Simulation summary

With RPBE on rescaled rev-vdW-DF2 geometries, we obtain for In in place of one Pd atom 3.9 Å below the Pd(100) surface (remark: the same calculation in rev-vdW-DF2 missed its lab check on pure metals) a substitution energy (In taken from gaseous InH3 minus 3/2 H2, Pd returned to solid Pd) of -3.58 eV.
With DD-PBE0, we obtain for F on O's site in amorphous In-Zn oxide (In:Zn = 1:5) (mean over sites, Fermi level at the conduction band minimum, against ½F2 and ½O2) (remark: a learned potential made the glass; not checked against measurements) a formation energy (charge +1) of -0.85 eV.
Calculations on the gas-phase reaction Si(CH3)2(N(CH3)2)2 + C6H5OH → Si(CH3)2(OC6H5)(N(CH3)2) + HN(CH3)2 (second reactant: a molecular model of a phenolic hydroxyl; surface modeled: an oxidised carbon mask, or a resist) with ωB97M-V//ωB97X-D3(BJ) (remark: not checked against measurements; part of the path wasn't followed, so the barrier may be higher) yield an activation enthalpy at 298 K (from separated reactants, singlet path) of 44.3 kJ/mol.
With r²SCAN, we obtain for an added Ru atom in a-In2O3 (charge +4, mean over cells) (remark: a learned potential made the glass; charge or spin leaves the guest in some cells; an electronic state is unsure; a saddle is unconfirmed) a Bader charge of Ru (at the transition state of migration) of 1.79 e, a net spin moment (at the transition state of migration) of 2 μB, a distance from Ru to its nearest atom (at the transition state of migration) of 1.81 Å and a strain energy of the glass (at the transition state of migration) of 10.12 eV.
Calculations on Cu diffusion via vacancies in V2N (P-31m, #162) (on V's site, paired with a vacancy of V) with PBEsol on r2SCAN geometries (remark: the same calculation in r2SCAN missed its lab check) yield an activation energy of diffusion at a fixed vacancy concentration of 2.51 eV.
With r²SCAN, we obtain for O_i defect in amorphous Ga-Zn oxide, cation ratio Ga:Zn = 1:5 (mean over sites) (remark: a learned potential made the glass; not checked against measurements, and a related check on crystals missed; the RPA puts such levels lower in energy) a transition level below conduction band (0/-2) of 0.92 eV.
With r²SCAN, we obtain for an O atom (bonded to 1 Ga and 2 Zn; 2.50 Å from the defect) at interstitial H (charge +1; as a hydroxyl; nearest metals Zn at 2.6 Å, In at 2.6 Å, In at 2.7 Å, Ga at 3.4 Å and Ga at 3.4 Å) in a-InGaZnO4 obtained at a quenching rate of 270 K ps⁻¹ (remark: such values missed their lab check; a learned potential made the glass) a quadrupole coupling C_Q of ¹⁷O of 5.13 MHz and a field-gradient asymmetry η of 0.41.
With DD-PBE0 on HSE06 geometries, we obtain for a Ga_{Sn} center in rutile SnO2 (charge +1, spin 1, about C2v symmetry, nucleus: O with 2 Sn at 2.19 Å and 1 Ga at 2.21 Å, with the most spin, mean of 2 alike) an isotropic ¹⁷O hyperfine coupling a of -25.8 MHz, an axial ¹⁷O hyperfine coupling b (A∥ = a + 2b) of -66.3 MHz, a quadrupole coupling eQVzz/h of ¹⁷O of -13.5 MHz and a net spin on the atom (in its Voronoi cell) of 0.907 electrons.
With detailed balance with unit sticking on optB88-vdW//rev-vdW-DF2, we obtain for a Si(CH3)3(N(C(CH3)(NCH3))(CH3)) surface species on the Ir (111) facet (remark: the same calculation in rev-vdW-DF2 missed its lab check on binding energies) a log10 of the desorption rate constant in s⁻¹ (200 °C) of 1.9, a log10 of the desorption rate constant in s⁻¹ (300 °C) of 5.4 and a log10 of the desorption rate constant in s⁻¹ (400 °C) of 7.9.
Calculations on a Ga atom (bonded to 5 O at 1.86 to 1.99 Å) in Ga2O3 (amorphous) (defect-free, quenched sample 3) with r²SCAN (remark: such values missed their lab check; a learned potential made the glass; the sign means little, as η is near 1) yield a quadrupole coupling C_Q of ⁷¹Ga of 10.4 MHz and a field-gradient asymmetry η of 0.99.
With rev-vdW-DF2, we obtain for gaseous InC12H27O3 in the saturated vapor over solid In2(OtBu)6 (molecular crystal, space group P-1, 1 formula unit per primitive cell, an ordered model of a disordered crystal) (remark: this method missed its lab check on differences between like compounds; melting and decomposition are ignored; this method overstates metal-organics' vapor pressures, on average over tenfold; a very soft mode may overstate the entropy and pressure; this functional's sublimation energies depend on the pseudopotentials) a mole fraction (at the temperature where the vapor pressure is 1 Torr) of 1.7e-05.
Calculations on a single Ga-for-Ni substitution 0.2 Å under the mixed Al–Ni termination of NiAl(110) (Ga relaxes off the site) with BEEF-vdW on rescaled rev-vdW-DF2 geometries (remark: the same calculation in rev-vdW-DF2 missed its lab check on pure metals) yield a substitution energy (Ga taken from gaseous GaH3 minus 3/2 H2, Ni returned to ferromagnetic solid Ni) of -1.05 eV and a segregation energy (from the like site 4.2 Å deep, negative if this site is favored) of -1.63 eV.
With HSE, we obtain for H_i near the a-HfO2/a-In2O3 interface (0.5 Å into the amorphous HfO2 from interface 2, bonded to 1 O at charge +1, bonded to 2 In at charge -1) (remark: one site in one model; a metastable level; its depth differs with its charge; this method missed its lab check) a transition level above valence band of amorphous In2O3 (0/-1) of 1.45 eV, a transition level below conduction band of amorphous In2O3 (0/-1) of 0.59 eV, a transition level above valence band of amorphous HfO2 (0/-1) of 1.45 eV and a transition level below conduction band of amorphous HfO2 (0/-1) of 4.10 eV.
With r2SCAN-D4//ωB97X-D3(BJ), we obtain for gaseous CH2Br (name: bromomethyl radical) (remark: not checked against measurements) a vertical ionization energy of 8.86 eV, a vertical electron affinity of -0.02 eV, an adiabatic electron affinity of 0.70 eV and an anion vertical detachment energy of 1.57 eV.
Calculations on the gas-phase ion-pair formation e⁻ + ReOF3 → ReF3⁺ + O⁻ + e⁻ with PBE0-D3(BJ)//ωB97X-D3(BJ) (remark: not checked against measurements) yield a thermochemical threshold energy at 0 K of 13.59 eV.
With HSE, we obtain for interstitial H near the interface of amorphous Al2O3 on amorphous SiO2 (0.3 Å into the amorphous SiO2 from interface 2, bonded to 1 O at charge +1, bonded to 1 Al at charge -1) (remark: one site in one model; its depth differs with its charge) a net spin moment (charge state -1) of 0.00 μB, a length of the H atom's shortest bond, to Al (charge state -1) of 1.66 Å and an intrinsic atomic orbital (IAO) charge of the H atom (charge state -1) of -0.27 e.